Ge(001)-(2×1) surface terminated with hydrogen except at the reaction site, band of the symmetric Si-H stretch of SiH3 bonded to Ge (2 modes per cell) at the reacting site after the step Si2H6(g) → SiH3* + SiH3* (at the two atoms of one dimer (bare Ge and bare Ge)), 2.6 nm² cell by r²SCAN+rVV10 (remark: the product may have lower forms) -> intensity-weighted band centre (harmonic) 2198 cm⁻¹, Morse-corrected vibrational frequency 2120 cm⁻¹, harmonic freq. (deuterated, H → D) 1563 cm⁻¹
InGaZnO$_{4}$ quenched into the amorphous state at 270 K ps⁻¹, O atom (bonded to 2 Ga and 1 Zn; 2.79 Å from the defect) at interstitial H (charge -1; as H on metal; nearest metals Ga at 1.6 Å, Ga at 2.3 Å, In at 2.5 Å, Ga at 3.0 Å and Ga at 3.2 Å) by r²SCAN (remark: such values missed their lab check; a learned potential made the glass; usually not the lowest form at this charge) -> nuclear quadrupole coupling constant C_Q of ¹⁷O 5.52 MHz, asymmetry parameter η of the electric field gradient tensor 0.55
gaseous AlH2(nPr), name: dihydrido(propyl)aluminium by B2GP-PLYP-D3(BJ)//ωB97X-D3(BJ) (remark: not checked against measurements) -> EA_adiab 0.18 eV, anion VDE 0.84 eV
Co(0001) with 1.2 I per nm² on its terrace, etch step *CoI + *I → CoI2(g) (the Co is an adatom, and takes I from the terrace), 0.84 nm² cell by r²SCAN+rVV10 (remark: not checked against measurements; the open-shell product is less sure) -> maximum energy climb along the path through desorption, from any state to a later one 4.07 eV
surface reaction MoO(OH)F$_{2}$(ads) + H(ads) → MoOF$_{2}$(ads) + H$_{2}$O(ads) on Mo(110) by RPBE//rev-vdW-DF2 (remark: this method puts whole depositions too far uphill) -> reaction energy at infinite separation of the adsorbed species 0.93 eV
amorphous Si$_{3}$N$_{4}$ film surface with NH$_{2}$ and NH site densities of 4.3 and 4.3 nm⁻², respectively, reaction [C5H7O2]* + RuCp2 → C5H5* + [C5H7O2]Ru(C5H5) (RuCp2 = bis(cyclopentadienyl)ruthenium) at a full inhibitor layer of acetylacetone (enol) (bound by Hacac + NH2* → C5H7O2* + NH3; 3.4 per nm²), 1.16 nm² cell, gas at 10 Pa by transition-state theory on HSE06-D3(BJ)//r²SCAN+rVV10 (remark: not checked against measurements; from a constrained structure, not a true saddle; its edge-sharing tetrahedra may be unusually reactive; one patch of a glass that a learned potential made; the slab has a lower form; with estimated vibrations) -> log10 of the first-order rate constant for reaction of the adsorbed species, in s⁻¹, at 250 °C -59.8
amorphous Al$_{2}$O$_{3}$ film on amorphous InGa$_{3}$Zn$_{2}$O$_{8}$, Zn atom (bonded to 4 O at 1.92 to 2.06 Å; 1.7 Å into the amorphous InGa3Zn2O8 from the interface) in a stack by r²SCAN ΔSCF on HSE06 geometries (remark: atoms' shifts narrowly missed their lab check; one small model of the interface) -> Zn 2p core-level shift with respect to the mean binding energy in the a-InGa$_{3}$Zn$_{2}$O$_{8}$ interior -0.16 eV
the gas-phase ion-pair formation e⁻ + PtS → Pt⁺ + S⁻ + e⁻ by r²SCAN-D4//ωB97X-D3(BJ) (remark: not checked against measurements; includes a large, rough spin-orbit shift) -> minimum energy thermochemically required for the reaction at 0 K 11.56 eV
bare TiN(100), bis(cyclopentadienyl)ruthenium adsorbed on a full inhibitor layer of pyridine (bound by pyridine → C5H4N* + ½ H2; 4.5 per nm²), less one molecule per cell,, 1.78 nm² cell, gas at 10 Pa by transition-state theory on optB88-vdW//r²SCAN+rVV10 (remark: not checked against measurements; with estimated vibrations) -> common logarithm of the fraction of sites occupied by the intact molecule at equilibrium at 250 °C, disregarding reactions -6.3
amorphous Al2O3 with 7.2 OH per nm², Mo(CO)6 adsorbed on a full inhibitor layer of butyl(dimethylamino)dimethylsilane (bound by SiMe2(nBu)(NMe2) + H* → SiC6H15* + C2H7N; 2.7 per nm²), less one molecule per cell,, 1.11 nm² cell by transition-state theory on HSE06-D3(BJ)//r²SCAN+rVV10 (remark: not checked against measurements; one patch of a glass that a learned potential made; the reference layer relaxed to a lower form; the slab has a lower form; with estimated vibrations) -> Arrhenius E$_{a}$ for molecular desorption at 250 °C 0.43 eV, log10 k$_{des}$ (k$_{des}$ in s⁻¹) for desorption of the intact molecule at 150 °C 11.3, log10 k$_{des}$ (k$_{des}$ in s⁻¹) for desorption of the intact molecule at 250 °C 12.3, log10 k$_{des}$ (k$_{des}$ in s⁻¹) for desorption of the intact molecule at 350 °C 12.9
amorphous indium-gallium oxide (1:5 In:Ga), O atom (bonded to 1 In and 2 Ga; 2.64 Å from the defect) at interstitial H (charge -1; as H on metal; nearest metals Ga at 1.7 Å, In at 2.3 Å, Ga at 2.5 Å, In at 2.8 Å and In at 3.1 Å) by r²SCAN (remark: not checked against measurements; a learned potential made the glass; usually not the lowest form at this charge; without the cell's charged background, about 0.2 eV higher per unit of positive charge; with the core hole its sign may differ) -> initial-state oxygen 1s core-electron binding energy minus its mean value in the film without defects -0.03 eV, initial-state O 1s core-level binding energy shift relative to the same atom in the defect-free structure -0.26 eV
adsorbed H$_{2}$Se on the Si$_{0.5}$Ge$_{0.5}$(100)-2×1 surface with singly H-terminated dimers (one H per dimer atom), coverage 0.82 per nm², intact by r²SCAN+rVV10 (remark: one random arrangement of the alloy) -> sum of the net atomic Bader charges over the adsorbate 0.00 e, adsorption-induced change in vacuum level, ΔE$_{vac}$ -0.04 eV
bare (001) surface of the monoclinic polymorph of HfO$_{2}$, ordered monolayer of the thiol C8H18S (R-SH → RS* + H*, R = octyl, H* on a surface anion), 2.53 molecules per nm², 2 per cell by optB88-vdW on rev-vdW-DF2 geometries (remark: this kind of calculation missed its lab check; such changes were mostly too negative; includes a rearrangement of the surface) -> coating-induced work function change Δφ from the vacuum level shift under flat-band conditions -0.56 eV
H⁻ formation from gaseous GeHBr$_{3}$ by electron-induced ion-pair dissociation, leaving GeBr$_{3}$⁺ by PBE0-D3(BJ)//ωB97X-D3(BJ) (remark: not checked against measurements) -> minimum energy thermochemically required for the reaction at 0 K 10.55 eV
Al replacing Ni at an asymmetric grain boundary of CsCl-type NiAl (Σ = 75, boundary planes (3 -4 0) and (2 -11 10), misorientation angle 52.2°), lowest arrangement found, 3.25 antisite atoms per nm² by PBEsol + Landauer transport (remark: the same calculation in r2SCAN missed its lab check on pure metals' clean boundaries; may not be converged) -> ASR (area-specific resistance) 0.738 fΩ m², R̄ (incident from (3 -4 0) grain) 43.1 %, R̄ (incident from (2 -11 10) grain) 43.5 %, area-normalised Landauer conductance, G/A 0.5864 ×10¹⁵ S/m²
Cu(111) (bare) versus SiOCH, represented by methylated amorphous SiO$_{2}$ with 2.8 Si–CH$_{3}$ and 1.4 OH per nm², initial uptake of tricarbonyl(1,3-cyclohexadiene)ruthenium after the inhibitor (dimethylamino)trimethylsilane (100 Pa; a full layer wherever it stays), precursor at 10 Pa by transition-state theory on r²SCAN+rVV10 (no better than guessing on published processes) (remark: this method missed its lab check on sticking probabilities; first steps on ideal surfaces, not a film's selectivity; one patch of a glass that a learned potential made; the limits are for a further step that takes 1 s or no time; the slab may have a lower form; this approach missed its lab check on selectivity; uptake on SiOCH may be too low) -> minimum log10 ratio of the uptake rate on Cu(111) to that on SiOCH at 150 °C 19.0, minimum log10 ratio of the uptake rate on Cu(111) to that on SiOCH at 250 °C 16.2, minimum log10 ratio of the uptake rate on Cu(111) to that on SiOCH at 350 °C 12.1, upper limit of the common logarithm of the uptake rate on Cu(111) divided by that on SiOCH, 150 °C 47.5, upper limit of the common logarithm of the uptake rate on Cu(111) divided by that on SiOCH, 250 °C 39.5, upper limit of the common logarithm of the uptake rate on Cu(111) divided by that on SiOCH, 350 °C 34.4